First-principles data

Within DFT (r2SCAN), trigonal CaZn₂F₆ (P3̄1m) is found to have a quadrupole coupling size (Zn) of 3.20 MHz, a highest NQR line (Zn) of 0.961 MHz, a field gradient Vzz (F) of -6.10 ×10²¹ V/m² and a field gradient's asymmetry (F) of 0.10.

tetragonal Mn₂CoInC (P4/mmm) was studied in DFT (r2SCAN), where its volume equals 12.8 Å³ per atom.

Within DFT (r2SCAN), orthorhombic La₂GaSi₃ (Pmm2) is found to have a wavelength (dip in reflectance) of 450 nm and a reflectance (dip in reflectance) of 40 %.

Within DFT (r2SCAN), tetragonal LaZrTiIr₂ (I4̄m2) is found to have an electrons per atom (filled shells, La 5d) of 2.2, a band centre from the Fermi level (filled shells, La 5d) of -2.23 eV, an electrons per atom (filled shells, La 4f) of 0.2, a band centre from the Fermi level (filled shells, La 4f) of -1.98 eV, an electrons per atom (filled shells, Zr 4d) of 3.1 and a band centre from the Fermi level (filled shells, Zr 4d) of -2.53 eV.

tetragonal Zr₃TiAu₄ (P4mm) was studied in DFT (r2SCAN), where its formation energy equals -0.55 eV per atom.

Mg14AgSn (P4/mmm) was studied in DFT (r2SCAN), where its plasma frequency equals 5.99 eV, its rms Fermi velocity equals 8.84 ×10⁵ m/s, its resistivity times mean free path equals 12.7 ×10⁻¹⁶ Ω m², its lowest plasma frequency equals 5.95 eV, its highest plasma frequency equals 6.08 eV and its resistivity times mean free path along best axis equals 12.5 ×10⁻¹⁶ Ω m².

monoclinic Ba₄FeRe₂O₁₂ (C2/m) was studied in hybrid DFT (HSE06), where its sizes of the largest moments within atomic spheres (Fe) equals 3.50 μB.

Gd5AgS8 (I-4) was studied in DFT (r2SCAN), where its electron density of states mass equals 0.61 m_e, its effective density of conduction states at 300 K equals 1.2e+19 per cm³, its distance to the next conduction band of its spin equals 0.27 eV, its distance to the conduction bottom of the other spin equals 0.14 eV, its hole mass equals 1.3 m_e and its hole density of states mass equals 2.0 m_e.

rutile-type PdF₂ was studied in DFT (r2SCAN), where its bulk over shear modulus equals 5.20, its longitudinal sound speed equals 4.70 km/s, its transverse sound speed equals 1.84 km/s, its mean sound speed equals 2.08 km/s, its Debye temperature equals 257 K and its minimum lattice thermal conductivity equals 0.80 W/(m K).

Within DFT (r2SCAN), Na(O2)4 (R-3m) is found to have a states at the Fermi level of 0.040 per eV per atom.

rhombohedral Ca₂PdIn (R3m) was studied in r2SCAN+rVV10, where its width of hyperbolic range equals 0.04 eV and its mean interband ε2 from 800 to 2500 nm equals 34.

Within DFT (r2SCAN), Zr5Rh4Pd (P4/mmm) is found to have a mean Bader charge (Zr) of 1.57 e, a mean Bader charge (Rh) of -1.60 e and a mean Bader charge (Pd) of -1.45 e.

Within DFT (r2SCAN), tetragonal CaPdCuP₂ (I4̄m2) is found to have a reflectance (450 nm) of 39 %, a reflectance (550 nm) of 41 %, a reflectance (633 nm) of 42 % and a reflectance (650 nm) of 43 %.

Tl2PbRh2O6 (C2/m) was studied in DFT (r2SCAN), where its formation energy equals -0.90 eV per atom.

Within DFT (r2SCAN), rhombohedral Cr₂Se₃ is found to have a mean Bader basin volume (Cr) of 10.7 Å³ and a mean Bader basin volume (Se) of 27.0 Å³.

Within r2SCAN+rVV10, In2Se3 (R-3c) is found to have a mean Bader charge (In) of 1.25 e and a mean Bader charge (Se) of -0.83 e.